First-principles data

amorphous Ga-Zn oxide (Ga:Zn = 2:1), Ga atom (bonded to 4 O; 3.37 Å from the defect) at interstitial H (charge -1; as a hydroxyl; nearest metals Ga at 2.4 Å, Zn at 2.5 Å, Zn at 2.7 Å, Ga at 3.2 Å and Ga at 3.2 Å) by LAK on r2SCAN geometries (remark: such values missed their lab check; a learned potential made the glass; metals trap two of the electrons) → NQCC C_Q for Ga-71 9.7 MHz
amorphous indium-gallium oxide (1:5 In:Ga), Ga atom (bonded to 4 O at 1.81 to 1.84 Å), defect-free, quenched sample 6 by r2SCAN with semicore states (remark: such values missed their lab check; a learned potential made the glass) → NQCC C_Q for Ga-71 -7.5 MHz
a-Ga2O3, Ga atom (bonded to 6 O; 2.85 Å from the defect) at interstitial H (charge -1; as H on metal; nearest metals Ga at 1.6 Å, Ga at 1.8 Å, Ga at 2.8 Å, Ga at 2.8 Å and Ga at 3.0 Å) by r²SCAN (remark: such values missed their lab check; a learned potential made the glass; usually not the lowest form at this charge; includes a lasting rearrangement of the glass) → NQCC C_Q for Ga-71 14.1 MHz, η (EFG) 0.77